Computed values

| Compound | Symmetry | Case | Theory | Remark | Result |
|---|---|---|---|---|---|
| Al2PBr | R-3m | at 1.5 GPa | DFT-PBE | - | density of states within about 0.2 eV of the Fermi level 0.431 states/eV per atom |
| rock-salt LaAs | Fm-3m | - | PBE+D3(BJ) | doubtful | density of states within about 0.2 eV of the Fermi level 0.117 states/eV per atom |
| Ga | Cmce | +2.4% biaxial strain in the (100) plane | rSCAN | - | density of states within about 0.2 eV of the Fermi level 0.199 states/eV per atom |
| CrMoN2 | P-3m1 | -2.25% biaxial strain in the (11-20) plane | WC | doubtful | calculated band gap 0.00 eV |